DFT results

Q: What does r²SCAN give for Ni₄Ti₂HfSb₄ in I4̄2m, tetragonal?
A: The closest Ni–Sb contact distance is 2.50 Å, the closest Ti–Ni contact distance is 2.51 Å and the closest Hf–Ni contact distance is 2.55 Å.